{"formula": "LuLaSn6", "sg": "P4/mmm", "xc": "PBEsol", "DOS near E_F (about ±0.2 eV) [states/eV per atom]": 0.548}